Computed values

With r2SCAN with HSE06 band edges, we obtain for an O(F) center in HfAg3F7 in Cm, No. 8 (Wyckoff 4b, (x, y, z) = (0.36, 0.19, 0.86)) an unpaired electron number in the q = +1 state of 2, an unpaired electron number in the q = 0 state of 1 and an unpaired electron number in the q = -1 state of 0.00.